Formula; Symmetry; Case; Theory; Work function [eV]
Al₃PdY₃Si₂(101̄0) surface; No. 189; d_slab = 5.9 Å; LDA; 2.95
AlMo₂C(112̄0) surface; No. 160; d_slab = 6.0 Å; LDA; 4.33